the reaction of adsorbed Al(N(CH₃)₂)3 with adsorbed ScBr₃ to give adsorbed Al(N(CH₃)₂)3Br and ScBr₂ on the Al/Sc-terminated (111) surface of Al₃Sc was studied in rev-vdW-DF2, where its Sc-Br distance in the transition state (breaking bond) equals 3.53 Å, its Al-Br distance in the transition state (forming bond) equals 2.71 Å, its magnitude of the transition state's imaginary frequency (rigid slab) equals 41 cm-1, its net Bader charge on the adsorbate in the transition state equals -0.96 e and its zero-point correction to the forward barrier equals 0.02 eV.